Simulation summary

| compound | symmetry | case | functional | remark | energy of substitution [eV] |
|---|---|---|---|---|---|
| stannite CZTSe | - | Sn-site Re, 1 in 5 | MACE-MPA-0 (machine-learned potential) | - | 2.63 |
| Ti<sub>5</sub>Ir<sub>3</sub> | P4/mmm, No. 123 | Ti-site Mg (site 3 of 3), 1 in 20 | MACE-MPA-0 (machine-learned potential) | - | 1.10 |
| Ca<sub>3</sub>ZnAl<sub>3</sub>Sn<sub>2</sub> | P31m, No. 157 | Sn-site Sb, 1 in 12 | r2SCAN+D3(BJ)-ATM | - | -0.54 |
| wolframite-type nickel molybdate | - | Ni-site Rh, 1 in 4 | BLYP | not the ground state; doubtful: it includes the strain energy of another functional's geometry | 0.54 |
| ZnTiSiO<sub>5</sub> | Cc, No. 9 | Si-site Al, 1 in 4 | vdW-DF-cx | doubtful: it includes the strain energy of another functional's geometry | 2.26 |
| TaNb3Fe8 | R3m | Co substituting for Fe (site 2 of 4), 1 in 32 | MACE-MPA-0 (machine-learned potential) | - | -0.07 |
| LuPdSn | P31m, No. 157 | Lu-site Y, 1 in 9 | BEEF-vdW | doubtful: it includes the strain energy of another functional's geometry | -0.24 |
| Ti2PS2 | R-3m | Hf substituting for Ti, 1 in 14 | optB88-vdW | doubtful: it includes the strain energy of another functional's geometry | -0.55 |
| BaLaAl2Ge2 | P-3m1 | Hg substituting for Al, 1 in 8 | DFT-LDA | doubtful: it includes the strain energy of another functional's geometry | -0.05 |
| manganese diboride (MnB<sub>2</sub>) | P6/mmm, No. 191 | B-site Al, 1 in 16 | GGA-PBEsol | - | 3.52 |
| chalcopyrite silver aluminum selenide | - | Ag-site Zn, 1 in 10 | r2SCAN+rVV10 | - | 0.88 |
| Sc<sub>5</sub>AlN<sub>6</sub> | P-3m1, No. 164 | Sc-site Cd (site 3 of 3), 1 in 20 | r²SCAN | - | 6.81 |